Calculated properties

* missing Si atom near the interface of SiO₂ with Si(001) (model 3), 3.3 Å into Si from interface 2, 4-fold Si-coordinated site: TASK (remark: one site in one model; one charge is only metastable; the defect moves or rebonds away from this site; a nearby site is lower; its rebonding leaves an atom further out short of a bond; the same calculation in HSE06 missed its lab check) +2/+1 CTL with respect to the VBM of Si -0.43 eV